Simulation summary

We ran DFT-r2SCAN on an O atom (bonded to 2 In and 1 Ga; 3.24 Å from the defect) at an O vacancy (charge 0; the missing O was bonded to 1 In and 2 Ga; nearest metals Ga at 1.6 Å, In at 1.7 Å, Ga at 2.2 Å, Zn at 2.9 Å and In at 3.1 Å) in non-crystalline In–Ga–Zn oxide with [In]:[Ga]:[Zn] = 2:3:1 (remark: such values missed their lab check; a learned potential made the glass) and found that its ¹⁷O QCC (C_Q) is 5.04 MHz and its electric field gradient asymmetry parameter is 0.47. We ran DFT-r2SCAN on an O atom (bonded to 2 In and 2 Zn; 3.28 Å from the defect) at an O vacancy holding one H (charge +1; as H on metal; the missing O was bonded to 1 In and 2 Zn; nearest metals Zn at 1.9 Å, In at 1.9 Å, Zn at 2.4 Å, In at 3.4 Å and In at 3.5 Å) in amorphous In-Zn mixed oxide with a molar In-to-Zn ratio of 2:1 (remark: such values missed their lab check; a learned potential made the glass) and found that its ¹⁷O QCC (C_Q) is 5.53 MHz and its electric field gradient asymmetry parameter is 0.78. We ran HSE06 on r2SCAN geometries on an O atom (bonded to 2 In and 2 Ga at 1.87 to 2.33 Å) in non-crystalline In–Ga–Zn oxide with [In]:[Ga]:[Zn] = 1:4:1 (defect-free, quenched sample 5) (remark: such values missed their lab check; a learned potential made the glass) and found that its ¹⁷O QCC (C_Q) is -2.82 MHz. We ran DFT-r2SCAN on an O atom (bonded to 1 Ga and 3 Zn; to 1 Ga and 2 Zn without the defect; 3.22 Å from the defect) at interstitial H (charge -1; as H on metal; nearest metals Zn at 1.6 Å, Zn at 2.0 Å, Zn at 2.4 Å, Ga at 2.5 Å and Ga at 2.9 Å) in amorphous Ga-Zn mixed oxide with a molar Ga-to-Zn ratio of 1:2 (remark: such values missed their lab check; a learned potential made the glass; usually not the lowest form at this charge; includes a lasting rearrangement of the glass) and found that its ¹⁷O QCC (C_Q) is 3.62 MHz and its electric field gradient asymmetry parameter is 0.50.